DFT results

We ran DFT (PBEsol) on Al1 Ga1 La4 Ru4 (C2, No. 5) (+2.4% (100) biaxial strain, out-of-plane dimension fixed) and found that its D(E) averaged from about 0.2 eV below to about 0.2 eV above EF is 0.614 states/eV per atom, its elastic strain energy is 14.94 meV/atom and its mean in-plane normal stress in the tension-positive convention is 4.444 GPa.